{"formula": "half-Heusler ScPdSb", "xc": "r²SCAN", "volume [Å³/atom]": 21.2}